First-principles data

crystal & case & method & remark & oxygen-17 quadrupolar coupling C_Q [MHz] & η$_Q$ \\
\hline
underdense amorphous InGaZnO$_4$ of density 4.75 g/cm³ & O atom (bonded to 1 In, 1 Ga and 2 Zn at 1.90 to 2.29 Å), non-defective cell, melt-quench realization 8 & r²SCAN & such values missed their lab check; a learned potential made the glass & -2.38 & 0.74 \\